DFT results

cubic spinel ZnGa2O4, selenium substituting for oxygen (Se_O), 1-in-16 replacement by MACE-MPA-0 (machine-learned potential) -> substitution energy 4.41 eV
Ga7Te10 (space group R32), molybdenum substituting for tellurium (Mo_Te) (site 2 of 5), 1-in-20 replacement by HSE06 -> substitution energy 3.86 eV
In3GaAl2Sb6 (space group P2), thallium substituting for indium (Tl_In) (site 1 of 2), 1-in-6 replacement by MS-PBEl (remark: doubtful: it includes the strain energy of another functional's geometry) -> substitution energy 0.48 eV
Ca2Pd3Si (space group R-3m), gallium substituting for silicon (Ga_Si), 1-in-4 replacement by PET-MAD-S 1.6 (machine-learned potential) -> substitution energy 0.11 eV
layered perovskite Sr2RuO4 (space group I4/mmm), Cl substituting for O (next to 1 Ru), 1 in 20 by LDA (remark: doubtful: it includes the strain energy of another functional's geometry) -> substitution energy 1.80 eV
YVO4 (space group C2/c), tantalum substituting for yttrium (Ta_Y), 1-in-4 replacement by GGA-PBEsol (remark: doubtful: it relaxed to a cell whose proportions differ from the given one's by over 8%) -> substitution energy 3.79 eV
Sr2LaRh4Sb3 (space group C222), nickel substituting for rhodium (Ni_Rh) (site 1 of 3), 1-in-12 replacement by GGA-PBEsol -> substitution energy 0.46 eV
wolframite NiWO4, iron substituting for tungsten (Fe_W), 1-in-4 replacement by r2SCAN+rVV10 (remark: not the ground state; doubtful: it includes the strain energy of another functional's geometry) -> substitution energy 5.97 eV
Y4Ag3Zn (space group P4/mmm), gallium substituting for zinc (Ga_Zn), 1-in-4 replacement by SevenNet-l3i5 (machine-learned potential) -> substitution energy -0.58 eV
anticotunnite Li2O, silicon substituting for lithium (Si_Li) (4-fold site), 1-in-32 replacement by PET-OMat-S (machine-learned potential) -> substitution energy 3.48 eV
cubic BaFeO3, vanadium substituting for iron, 1-in-7 replacement by r²SCAN -> substitution energy -4.53 eV
Pd6Sn2P (space group P31m), aluminum substituting for tin (Al_Sn), 1-in-12 replacement by HSE06 -> substitution energy -1.03 eV
LaAuAs (space group P63/mmc), tin substituting for arsenic (Sn_As), 1-in-8 replacement by GGA-PBEsol -> substitution energy 0.58 eV
roquesite (CuInS2), calcium substituting for copper (Ca_Cu), 1-in-8 replacement by SG4 -> substitution energy -1.57 eV
SrPdAuSi2 (space group I-4m2), germanium substituting for silicon (Ge_Si), 1-in-10 replacement by GGA-PBEsol -> substitution energy 0.08 eV
CdHg2SeTe2 (space group C2), indium substituting for cadmium (In_Cd), 1-in-4 replacement by r²SCAN -> substitution energy 0.57 eV